DFT results

When a substitutional Ag impurity at the Pd site in LaYPd2 (space group P4/mmm, no. 123) (1 in every 16 substituted) is calculated with HSE06 hybrid DFT, the D(E) averaged from about 0.4 eV below to about 0.4 eV above EF is 0.639 states/eV per atom.
When a substitutional Sb impurity at the Ti site in baddeleyite titania (1 in every 8 substituted) is calculated with r2SCAN meta-GGA, the length of lattice vector a is 4.854 Å, the b-axis lattice constant is 4.888 Å, the c lattice constant is 5.093 Å, the mean distance between the dopant and its 7 nearest neighbours is 2.066 Å and the change in average atomic volume is 2.628 %.